{"formula": "monoclinic Ag2Se2Te", "sg": "C2/m", "case": "(20-3)-oriented surface", "xc": "r2SCAN+rVV10", "remark": "perhaps lowered by a distortion", "surface energy σ [J/m^2]": 0.4}
{"formula": "orthorhombic BiCY3", "sg": "Cmmm", "case": "(130)-oriented surface", "xc": "r2SCAN meta-GGA", "surface energy σ [J/m^2]": 1.0}
{"formula": "tetragonal Cu2PrSn2", "sg": "I4/mmm", "case": "(104)-oriented surface", "xc": "r2SCAN+rVV10", "surface energy σ [J/m^2]": 1.0}
{"formula": "tetragonal Nb3Si2", "sg": "P4/mbm", "case": "(201)-oriented surface", "xc": "r2SCAN meta-GGA", "surface energy σ [J/m^2]": 2.2}
{"formula": "triclinic Cu2S3SeSiZn", "sg": "P1", "case": "(010)-oriented surface", "xc": "r2SCAN meta-GGA", "surface energy σ [J/m^2]": 0.5}
{"formula": "orthorhombic Fe2Ir", "sg": "Cmcm", "case": "(021)-oriented surface", "xc": "r2SCAN meta-GGA", "surface energy σ [J/m^2]": 2.5}
{"formula": "orthorhombic K3O4Pd2", "sg": "Cmcm", "case": "(130)-oriented surface", "xc": "r2SCAN meta-GGA", "surface energy σ [J/m^2]": 0.5}
{"formula": "orthorhombic AlCuTa", "sg": "Amm2", "case": "(311)-oriented surface", "xc": "r2SCAN meta-GGA", "surface energy σ [J/m^2]": 2.4}
{"formula": "orthorhombic Ga3Th4Zn", "sg": "Imm2", "case": "(112)-oriented surface", "xc": "r2SCAN meta-GGA", "surface energy σ [J/m^2]": 1.2}
{"formula": "tetragonal Hf2PdSb3", "sg": "P-4m2", "case": "(001)-oriented surface", "xc": "r2SCAN meta-GGA", "surface energy σ [J/m^2]": 0.7}
{"formula": "monoclinic B4Co19Si8", "sg": "C2", "case": "(021)-oriented surface", "xc": "r2SCAN meta-GGA", "surface energy σ [J/m^2]": 2.4}
{"formula": "monoclinic Bi2SbSe4", "sg": "C2/m", "case": "(20-1)-oriented surface", "xc": "r2SCAN+rVV10", "surface energy σ [J/m^2]": 0.3}
{"formula": "orthorhombic B2MoTi", "sg": "Amm2", "case": "(111)-oriented surface", "xc": "r2SCAN meta-GGA", "surface energy σ [J/m^2]": 3.2}
{"formula": "monoclinic silicon(IV) selenide", "sg": "P21/c", "case": "(001)-oriented surface", "xc": "r2SCAN+rVV10", "surface energy σ [J/m^2]": 0.1}
{"formula": "orthorhombic O6SbTlW", "sg": "Ima2", "case": "(001)-oriented surface", "xc": "r2SCAN+rVV10", "remark": "may be polar", "surface energy σ [J/m^2]": 1.2}
{"formula": "hexagonal BeDyFe4", "sg": "P6/mmm", "case": "(11-22)-oriented surface", "xc": "r2SCAN meta-GGA", "surface energy σ [J/m^2]": 2.0}
{"formula": "rhombohedral InS3Sc", "sg": "R3c", "case": "(01-12)-oriented surface", "xc": "r2SCAN+rVV10", "surface energy σ [J/m^2]": 0.7}
{"formula": "CdCo2O4", "sg": "Fd-3m", "case": "(100) surface, no spin", "xc": "r2SCAN+U", "remark": "may be polar", "surface energy σ [J/m^2]": 2.0}
{"formula": "orthorhombic NZnZr3", "sg": "Cmcm", "case": "(001)-oriented surface", "xc": "r2SCAN meta-GGA", "surface energy σ [J/m^2]": 2.0}
{"formula": "hexagonal Ag3Al2Na", "sg": "P6/mmm", "case": "(11-20)-oriented surface", "xc": "r2SCAN meta-GGA", "surface energy σ [J/m^2]": 0.9}
{"formula": "LaMg2P2", "sg": "P-3m1", "case": "(10-11) surface", "xc": "r2SCAN meta-GGA", "surface energy σ [J/m^2]": 0.7}
{"formula": "Al2SiSe", "sg": "I-42d", "case": "(102) surface", "xc": "r2SCAN+rVV10", "surface energy σ [J/m^2]": 0.9}
{"formula": "Ti3ON", "sg": "Imm2", "case": "(103) surface", "xc": "r2SCAN meta-GGA", "surface energy σ [J/m^2]": 1.6}
{"formula": "CSnV2 MAX phase", "case": "(10-12)-oriented surface", "xc": "r2SCAN meta-GGA", "surface energy σ [J/m^2]": 1.6}
{"formula": "Sc2PtGe", "sg": "Amm2", "case": "(111) surface", "xc": "r2SCAN meta-GGA", "surface energy σ [J/m^2]": 1.2}
{"formula": "tetragonal Cu4GaZn3", "sg": "P4/mmm", "case": "(100)-oriented surface", "xc": "r2SCAN meta-GGA", "surface energy σ [J/m^2]": 1.2}
{"formula": "tetragonal Ge3V5", "sg": "I4/mcm", "case": "(411)-oriented surface", "xc": "r2SCAN meta-GGA", "surface energy σ [J/m^2]": 2.0}
{"formula": "cubic Mo7Ti", "sg": "Im-3m", "case": "(110)-oriented surface", "xc": "r2SCAN meta-GGA", "surface energy σ [J/m^2]": 3.0}
{"formula": "rhombohedral AlCa2Pd3", "sg": "R-3m", "case": "(11-23)-oriented surface", "xc": "r2SCAN meta-GGA", "surface energy σ [J/m^2]": 1.1}
{"formula": "Ba3As2P", "sg": "P-62m", "case": "(10-12) surface", "xc": "r2SCAN+rVV10", "remark": "may be polar", "surface energy σ [J/m^2]": 0.7}
{"formula": "monoclinic ClH2LuO2", "sg": "P21/m", "case": "(001)-oriented surface", "xc": "r2SCAN+rVV10", "surface energy σ [J/m^2]": 0.4}
{"formula": "tetragonal Cu2MnS4Si", "sg": "I-4", "case": "(211)-oriented surface", "xc": "r2SCAN meta-GGA", "remark": "may be polar", "surface energy σ [J/m^2]": 0.6}